First-principles data

crystal; space group; system; method; remark; result
Al7BN8; Cm; Al-site Ta, chemically ordered alloy, 4b site, 4 N neighbors, mean bond length 1.90 Å; r2SCAN with HSE06 band edges; "spin-orbit coupling matters here, and is left out; less sure for a partly filled d or f shell; the host's gap may be too narrow"; "(+2/+1) level relative to the valence band maximum 3.27 eV; (+2/+1) level's depth below the conduction band minimum 1.81 eV; (+1/0) level relative to the valence band maximum 3.62 eV; (+1/0) level's depth below the conduction band minimum 1.47 eV; (0/−1) level relative to the valence band maximum 4.26 eV; (0/−1) level's depth below the conduction band minimum 0.83 eV"
Si(110) surface with all other sites capped by H; -; "band of the Si-Cl stretch of Cl bonded to Si (mixed with the motion of the slab's own bonds; one mode per cell) at the reacting site before the step Cl* + H* → HCl(g) (at two bonded surface atoms (Si-Cl and Ge-H)), supercell cross-section 1.3 nm²"; GGA-PBEsol; -; harmonic wavenumber 499 1/cm
ZrO2 (polar orthorhombic, No. 29) doped with Al on 6.25% of cation sites and F on 3.12% of anion sites; -; fully relaxed, one Zr30Al2O62F2 special quasirandom structure (SQS), single-domain, x_1 along the long axis and x_3 along P, with P referenced to fluorite; r2SCAN+rVV10; not checked against measurements; "stiffness coefficient C44 73 GPa; stiffness coefficient C55 66 GPa; stiffness coefficient C66 107 GPa"
reaction of H2O2 with NbO(OH)2–ONbO(OH)2 (model compound for Nb2O5) in water that cleaves the Nb–O linkage but not the reagent's O–O bond; -; extra explicit waters: 3, etchant: 1 M, path: new group binds to the metal first; LC-ωPBE-D3(BJ)/SMD//B3LYP-D4; "this method missed its lab check; the metal has fewer neighbors than in many solids, so may react far more easily than its film; the metal may hold too few waters; ωB97M-V's barriers on metals are below measured ones; forms with a further bridge, which can be much lower, were left out"; "largest free energy barrier at 25 °C measured from the reactants or any preceding minimum 7.6 kJ/mol; log10 of the per-bond transition state theory rate in s⁻¹ at 25 °C in 1 M etchant 11.5"
HCl adsorbed on GaN(0001), with three F for every four top Ga atoms; -; coverage 0.95 per nm², intact; r2SCAN+rVV10; "the slab has an unscreened polarization field; at best metastable, as a reacted form is lower in r2SCAN+rVV10"; "surface deformation energy 0.01 eV; ΔE_def of the adsorbate 0.00 eV; interaction energy (E_int) of the distorted fragments, adsorbate and surface -0.21 eV; change in nonlocal dispersion energy on adsorption -0.07 eV; adsorption-induced change in zero-point energy 0.04 eV; highest normal-mode wavenumber of the adsorbate in the harmonic approximation 2865 1/cm"
B at the fcc Cu Σ9 (221)[1-10] symmetric tilt GB; -; one solute per 0.77 nm² of boundary area; r²SCAN; only its sign was checked against measurements; "Rice-Wang change in work of separation per solute atom, solute at its most stable site on either fracture surface (negative if embrittling) 0.69 eV; work of separation with solute minus that without, per area (solute at the most stable site of either fracture surface) 0.14 J/m^2"
gaseous GaCl2(NMe2); -; name: dichloro(dimethylamido)gallium; binary-encounter-Bethe (BEB) theory on Hartree-Fock orbitals with an ωB97M-V threshold; not checked against measurements; "electron-impact TICS at 70 eV 15.9 Å²; electron-impact TICS at 100 eV 15.6 Å²; electron-impact TICS at 200 eV 12.5 Å²; electron-impact TICS at 500 eV 7.53 Å²; electron-impact TICS at 1000 eV 4.65 Å²"
2H-molybdenum(IV) telluride; -; Te-site Ge; DD-RSH-CAM; a further charge may be stable; highest thermodynamically stable charge state 0.00 e